Simulation summary

HSE06-D3(BJ)//r²SCAN+rVV10 predicts that the reaction Ga(CH3)2* + H* → GaCH3* + CH4(g) (elimination from an adsorbed fragment; the group's CH3 leaves with the other site's H, and its Ga atom bonds to that site) at the two atoms of one dimer (Si-Ga(CH3)2 and Si-H) on otherwise hydrogen-terminated Si(001)-2×1 surface (2.36 nm² surface cell) (remark: not checked against measurements) has an energy barrier of 2.01 eV and a reverse activation energy relative to the adsorbed products of 1.22 eV.

RPBE//r²SCAN+rVV10 gives the reaction I* + H* → HI(g) (recombinative desorption) at neighbouring atoms of two dimers in one row (Ge-I and Ge-H) on otherwise clean Ge(001)-2×1 (2.56 nm² cell) (remark: r2SCAN+rVV10 missed its lab check on barriers; no saddle was found) an energy barrier of 1.35 eV.

r²SCAN+rVV10 predicts that the reaction N-H* + AlBr3 → N-AlBr2* + HBr (first ligand exchange) on β-Si3N4(0001) with NH2 at 6.0 × 10¹⁴ cm⁻² and NH at 6.0 × 10¹⁴ cm⁻² (1.50 nm² surface cell) (remark: this method missed its lab check on barriers; a higher saddle may lie on the way; the saddle may be that of another motion) has an energy barrier relative to the adsorbed reactants of 1.47 eV, a TS energy relative to isolated reactants of -0.91 eV, an E_b,rev from an intermediate state of 0.37 eV and a largest energy rise from any state to any later state along the reaction coordinate, including product desorption of 1.82 eV.

HSE06-D3(BJ)//r²SCAN+rVV10 with a CCSD(T) cluster correction gives the reaction O-Sn(iPr)(NMe2)2* + NH3 → O-Sn(iPr)(NH2)(NMe2)* + HNMe2 (co-reactant's ligand exchange; following O-H* + Sn(iPr)(NMe2)3 → O-Sn(iPr)(NMe2)2* + HNMe2; the grafted Sn is bonded to one O of the surface) on α-cristobalite SiO2(101) with 4.9 single silanols per nm² (1.63 nm² cell) (remark: r2SCAN+rVV10 missed its lab check on barriers; a higher saddle may lie on the way; a lower path may exist; the saddle covers only part of the step) an energy barrier relative to the adsorbed reactants of 0.71 eV, a TS energy relative to isolated reactants of 0.04 eV, a reverse activation energy relative to the adsorbed products of 0.33 eV and a largest energy rise from any state to any later state along the reaction coordinate, including product desorption of 0.88 eV.

RPBE//r²SCAN+rVV10 predicts that the ligand transfer F* + HCl → Cl* + HF, which hands Cl to a top Sc atom (originally bonded to 6 F) on ScF3(100) at its sixfold site (1.62 nm² cell) (remark: r2SCAN+rVV10 missed its lab check on barriers; a barrierless path may exist; a higher saddle may lie on the way; a lower path may exist) has an activation barrier relative to the adsorbed state of 0.05 eV, a transition state energy with respect to the separated reactants of 0.25 eV and a reverse activation energy from the adsorbed products of 0.72 eV.

RPBE//r²SCAN+rVV10 gives the etch step *Al + *OH + HI(g) → *Al-I + H2O(g) (HI turning OH into H2O) on hydroxyl-covered α-phase Al2O3(0001), terminal OH 5.1 nm⁻², bridging OH 5.1 nm⁻² (1.37 nm² supercell) (remark: not checked against measurements; a higher saddle may lie on the way; the saddle covers only a later part of the step; the saddle may be that of another motion) an activation energy relative to the start of the reaction path of 0.03 eV, a TS energy relative to isolated reactants of -0.07 eV and an overall activation barrier including desorption (largest uphill energy difference from any state to a later one) of 0.09 eV.

RPBE//r²SCAN+rVV10 gives the etch step (*GeH)(*Si)2Si(OH) + H2O(g) + H2O(g) → (*GeH)(*Si)Si(OH)2 + *SiH + H2O(g) (H2O breaking the Si-Si back bond, with a second H2O as the proton's relay) on Si0.5Ge0.5(100)-(2×1), with one H on each dimer atom (at the Si that starts bonded to O at 1.66, Si at 2.35, Si at 2.36 and Ge at 2.47 Å, whose 2.36 Å bond breaks, 1.22 nm² cell) (remark: r2SCAN+rVV10 missed its lab check on barriers; one random arrangement of the alloy) an activation barrier relative to the adsorbed reactants of 1.86 eV, a TS energy relative to isolated reactants of 1.58 eV and a reverse activation energy relative to the adsorbed products of 1.46 eV.